DFT results

| Formula | Space group | Case | Theory | Remark | Result |
|---|---|---|---|---|---|
| added B atom in a-Ti42C17N41 | - | relaxation started from the biggest holes in the network, averaged over sites | RPBE on r2SCAN geometries | not checked against measurements; a learned potential made the glass | heat of solution relative to bulk B -0.03 eV |
| TaTiN2 | #141 | Re in an interstitial position, ordered alloy | optB86b-vdW on r2SCAN geometries | not checked against measurements | heat of solution of Re from bulk rhenium 9.10 eV |
| added Sn atom in a-Hf41Si11N48 | - | relaxation started from the biggest holes in the network, averaged over sites | RPBE on r2SCAN geometries | not checked against measurements; a learned potential made the glass | heat of solution relative to bulk Sn 1.53 eV |
| tantalum diboride | #191 | Ge replacing B | optB86b-vdW on r2SCAN geometries | not checked against measurements | dissolution energy of Ge with elemental bulk Ge and B as reference states 5.16 eV |
| metallic silver | #225 | N bound to a monovacancy, N coordinated by 5 Ag, vacancy formation energy included, N referenced to gas-phase N2 | r2SCAN+rVV10 on rescaled r2SCAN geometries | not checked against measurements; a site further from the vacancy may bind it more | heat of solution without zero-point correction 3.89 eV; ΔE_sol (with r2SCAN ZPE correction) 3.87 eV |
| amorphous SiO2 of ordinary density, built by bond switching | - | one Cl2 molecule, at one cell's lowest site, centred 2.88 Å from the nearest atom of the undisturbed glass, closest contact Cl to O 3.10 Å | r2SCAN on r2SCAN+rVV10 geometries | not checked against measurements; the glass is a bond-switching model | binding energy of the dissolved species in the host (free gas as zero, negative if bound) -0.08 eV |
| amorphous phase of GeS2 | - | one Kr atom, energetically preferred site in one glass model, centered 2.97 Å from the nearest atom of the unperturbed network, closest approach Kr–S at 3.50 Å | r2SCAN+rVV10 | not checked against measurements; a learned potential made the glass | binding energy of the dissolved species in the host (free gas as zero, negative if bound) -0.07 eV; zero-point energy (ZPE) contribution to the energy of solution 0.01 eV |
| niobium disilicide | #180 | Zn replacing Nb, chemical-potential range limited by precipitation of the pure elements or by vacancies forming spontaneously, without other compounds as competing phases | PBEsol on r2SCAN geometries | not checked against measurements | solution energy of Zn under Nb-rich conditions, relative to bulk Zn 3.67 eV; solution energy of Zn under Si-rich conditions, relative to bulk Zn 1.70 eV |
| Al3Ru2 | #139 | Ir replacing Ru, chemical-potential range limited by precipitation of the pure elements or by vacancies forming spontaneously, without other compounds as competing phases | RPBE on r2SCAN geometries | not checked against measurements | solution energy of Ir under Ru-rich conditions, relative to bulk Ir -0.66 eV; solution energy of Ir under Al-rich conditions, relative to bulk Ir -2.35 eV |
| elemental tantalum | #229 | B bound to a monovacancy, B neighboring 9 Ta, incl. vacancy formation, μ_B from B2H6 with H2 as product | RPBE on rescaled r2SCAN geometries | not checked against measurements | heat of solution without zero-point correction 1.97 eV; ΔE_sol (with r2SCAN ZPE correction) 1.58 eV |
| added Sb atom in a-Ru80P20 | - | relaxation started from the biggest holes in the network, averaged over sites | PBEsol on r2SCAN geometries | not checked against measurements; a learned potential made the glass | heat of solution relative to bulk Sb 0.86 eV |
| titanium(IV) carbide | #225 | Sn replacing C, chemical-potential range limited by precipitation of the pure elements or by vacancies forming spontaneously, without other compounds as competing phases | PBEsol on r2SCAN geometries | not checked against measurements | solution energy of Sn under Ti-rich conditions, relative to bulk Sn 5.73 eV; solution energy of Sn under C-rich conditions, relative to bulk Sn 6.40 eV |